Calculated properties

Crystal; System; Functional; Remark; Result
a-HfO2 with a surface OH coverage of 6.7 per nm²; "reaction [C6H4FN]H* + Hf(NMe2)4 → [C6H4FN]Hf(NMe2)3* + HNMe2 (Hf(NMe2)4 = tetrakis(dimethylamido)hafnium) at a full inhibitor layer of FC6H4NH2 (bound by FC6H4NH2 + OH* → C6H5NF* + H2O; 3.3 per nm²), less one molecule per cell,, 1.19 nm² cell, gas at 10 Pa"; transition-state theory on rev-vdW-DF2//r2SCAN+rVV10; "not checked against measurements; one patch of a glass that a learned potential made; other bonds change too; with estimated vibrations"; "log10 of the site-normalized net reaction rate in s⁻¹ at 150 °C, with competing channels neglected -6.0; log10 of the site-normalized net reaction rate in s⁻¹ at 250 °C, with competing channels neglected -6.0; log10 of the site-normalized net reaction rate in s⁻¹ at 350 °C, with competing channels neglected -6.0"
bare (100) face of TiN; reaction Co(CO)3(NO) → Co(CO)2(NO)* + CO*, 1.16 nm² cell; optB88-vdW//r2SCAN+rVV10; "r2SCAN+rVV10 missed its lab check on barriers; from a constrained structure, not a true saddle; its electronic state is in doubt"; transition-state energy referenced to the reactants at infinite separation -1.48 eV
clean Cu(111); "reaction Ru(EtCp)(dmpd) → C14H19Ru* + H* (by C-H scission; Ru(EtCp)(dmpd) = (2,4-dimethylpentadienyl)(ethylcyclopentadienyl)ruthenium) at a full inhibitor layer of 3-hexyne (bound by hexyne → C6H9* + ½ H2; 2.7 per nm²), less one molecule per cell,, 1.48 nm² cell, gas at 10 Pa"; transition-state theory on r2SCAN+rVV10; "not checked against measurements; an unconfirmed saddle; assumes that the H is carried off; the inhibitors move aside, over an unknown barrier; with estimated vibrations"; "log10 of the site-normalized net reaction rate in s⁻¹ at 150 °C, with competing channels neglected -7.2; log10 of the site-normalized net reaction rate in s⁻¹ at 250 °C, with competing channels neglected -6.0; log10 of the site-normalized net reaction rate in s⁻¹ at 350 °C, with competing channels neglected -5.2"
clean W(110); "reaction [C2H3O2]* + WF6 → F* + [C2H3O2]WF5* at a full inhibitor layer of acetic acid (bound by AcOH → C2H3O2* + ½ H2; 7.4 per nm²), less one molecule per cell,, 1.48 nm² cell"; r2SCAN+rVV10; an unconfirmed saddle; "shorter reacting W-O distance at the transition state 2.03 Å; max of the two reacting W-O distances at the TS 4.24 Å; shorter reacting W-F distance at the transition state 2.03 Å; max of the two reacting W-F distances at the TS 2.49 Å"
bare Ru(0001); "reaction Ru(acac)3 → Ru(acac)2* + acac* (Ru(acac)3 = tris(acetylacetonato)ruthenium) at a full inhibitor layer of aniline (bound by aniline → C6H6N* + ½ H2; 1.9 per nm²), less one molecule per cell,, 1.57 nm² cell, gas at 10 Pa"; transition-state theory on optB88-vdW//r2SCAN+rVV10; "not checked against measurements; its electronic state is in doubt; the product can fall back, so it assumes a further step that takes 1 s; with estimated vibrations"; "log10 of the site-normalized net reaction rate in s⁻¹ at 150 °C, with competing channels neglected -5.8; log10 of the site-normalized net reaction rate in s⁻¹ at 250 °C, with competing channels neglected -4.3; log10 of the site-normalized net reaction rate in s⁻¹ at 350 °C, with competing channels neglected -3.3"
SiO2 (amorphous, dried, strained exposed Si, 1.4 free OH/nm²); "reaction Hf(MeCp)2Me(OMe) → Hf(MeCp)2(OMe)* + Me* (opening one of the surface's Si-O bonds; Hf(MeCp)2Me(OMe) = methoxo(methyl)bis(methylcyclopentadienyl)hafnium), 1.45 nm² cell"; r2SCAN+rVV10; "not checked against measurements; one patch of a glass that a learned potential made; the slab has a lower form"; E(adsorbed products) − E(separated reactants), with the surface annealed -3.45 eV